Computed values

| Formula | Space group | Theory | Result | experiment |
|---|---|---|---|---|
| CuGe₂PdSc | I4̄m2 | r2SCAN | near-Fermi-level density of states (DOS, window half-width ≈ 0.2 eV) 0.337 states/eV per atom | - |
| τ-manganese aluminum | P4/mmm | LDA+SOC | near-Fermi-level density of states (DOS, window half-width ≈ 0.2 eV) 0.613 states/eV per atom; largest atomic spin magnetic moment 2.246 μ_B; maximum magnitude of the site-projected orbital moment 0.031 μ_B | MnAl (τ, P4/mmm): ordered moment = 1.94 μB (for Mn) |